First-principles data

Li₂BaGeTeS₃ (space group Cm, No. 8)
functional: r2SCAN+rVV10
volume: 24.5 Å³/atom

KCuPdO₂ (space group Imma, No. 74)
functional: r2SCAN
volume: 16.8 Å³/atom